With DFT-PBEsol, we obtain for monoclinic Lu4Ag2LiCuS8 in Cm a mean distance from Cu to its 4 nearest neighbours of 2.348 Å and a mean distance from Li to its 4 nearest neighbours of 2.403 Å.